First-principles data

When TiSe(10-10) surface in P63/mmc (8.7 Å thick) is calculated with rev-vdW-DF2 (remark: doubtful: it includes the strain energy of another functional's geometry), the γ_surf is 1.18 J/m2.
When Bi2Ca(001) surface in Cmcm (9.1 Å thick) is calculated with r²SCAN, the γ_surf is 0.48 J/m2.
We ran GGA-PBE on the (11-20) surface of CaEu in P-6m2 (11.7 Å film) and found that its γ_surf is 0.51 J/m2.
When NbHf4C3N2(010) surface in Imm2 (4.5 Å thick) is calculated with r²SCAN, the γ_surf is 1.90 J/m2.
We ran GGA-PBE on Cd2MgSeTe2(010) surface in Cm (9.0 Å thick) (remark: doubtful: it includes the strain energy of another functional's geometry) and found that its γ_surf is 0.24 J/m2.
When ZnPd3(0001) surface in P63/mmc (9.0 Å thick) is calculated with PET-MAD-S 1.6 (machine-learned potential), the γ_surf is 1.42 J/m2.
We ran r²SCAN+rVV10 on D022 Pd3Ta(100) surface (3.9 Å thick) (remark: doubtful: it includes the strain energy of another functional's geometry) and found that its γ_surf is 2.45 J/m2.
When the (010) surface of GeSiO4 in Cmmm (6.1 Å film) is calculated with PBE+D3(BJ) (remark: doubtful: it includes the strain energy of another functional's geometry), the γ_surf is 1.07 J/m2.
We ran r²SCAN on the (0001) surface of Nb2WMo2 in R-3m (4.6 Å film) (remark: doubtful: it includes the strain energy of another functional's geometry) and found that its γ_surf is 3.28 J/m2.
When rocksalt ZrN(110) surface (8.1 Å thick) is calculated with GGA-PBE, the γ_surf is 2.61 J/m2.
We ran GGA-PBEsol on VHfO4(100) surface in Cmmm (6.5 Å thick) and found that its γ_surf is 0.55 J/m2.
We ran PET-OMat-S (machine-learned potential) on SnPb4Se5(110) surface in I4/mmm (6.1 Å thick) and found that its γ_surf is 0.09 J/m2.
When K3Rb2Cl5(010) surface in C2/m (8.0 Å thick) is calculated with PET-MAD-S 1.6 (machine-learned potential), the γ_surf is 0.24 J/m2.
When Al2In3As5(11-20) surface in R3m (8.4 Å thick) is calculated with LDA (remark: doubtful: it includes the strain energy of another functional's geometry), the γ_surf is 0.68 J/m2.
We ran r²SCAN on S-Al2CuMg(001) surface (14.1 Å thick) and found that its γ_surf is 1.56 J/m2.
When GaInO3(0001) surface in R-3 (18.6 Å thick) is calculated with SevenNet-l3i5 (machine-learned potential), the γ_surf is 0.98 J/m2.
When NiCoSi4(11-20) surface in R-3m (7.5 Å thick) is calculated with rev-vdW-DF2 (remark: doubtful: it includes the strain energy of another functional's geometry), the γ_surf is 1.68 J/m2.
When dhcp Co(0001) surface in P63/mmc (6.0 Å thick) is calculated with PET-OMat-S (machine-learned potential), the γ_surf is 2.15 J/m2. In experiments on Co (phase not stated), the mean surface energy is 1.95 J/m² (at melting point).
When rocksalt InN(001) surface (13.9 Å thick) is calculated with PW91 (remark: doubtful: it includes the strain energy of another functional's geometry), the γ_surf is 0.69 J/m2.
When Al2NP(11-20) surface in P3m1 (8.6 Å thick) is calculated with GGA-PBE (remark: doubtful: it includes the strain energy of another functional's geometry), the γ_surf is 0.28 J/m2.
When NbYO4(001) surface in P2/c (5.3 Å thick) is calculated with GGA-PBE (remark: doubtful: it includes the strain energy of another functional's geometry), the γ_surf is 0.74 J/m2.
We ran r²SCAN on SnSi2CGe2(100) surface in I-4m2 (3.7 Å thick) (remark: doubtful: it includes the strain energy of another functional's geometry) and found that its γ_surf is 0.61 J/m2.
When NiTeSe(11-20) surface in P3m1 (3.7 Å thick) is calculated with PET-OMat-S (machine-learned potential), the γ_surf is 0.35 J/m2.
When wurtzite InAs(11-20) surface (10.7 Å thick) is calculated with PET-OMat-S (machine-learned potential), the γ_surf is 0.40 J/m2. As measured, InAs (F-43m) has a surface energy of 0.43 J/m² (single crystal, (110) face, indentation).